Formula  System  Method  Remark  (+1/0) charge transition level above the VBM of 4H-SiC [eV]  (+1/-1) charge transition level above the VBM of 4H-SiC [eV]
Si dangling bond (backed by three C) with added O near the interface of nitrided SiO2 on the polar faces of 4H-SiC  0.7 Å into the 4H-SiC from interface 1, the Si face, (0001), of 4H-SiC against nitrided SiO2  r2SCAN  one site in one model; one charge is only metastable; a lower structure may be missing; the passivant also bonds to other atoms; a nearby site is lower; a lower state of another sort isn't counted; the same calculation in HSE06 missed its lab check  -0.69  -0.67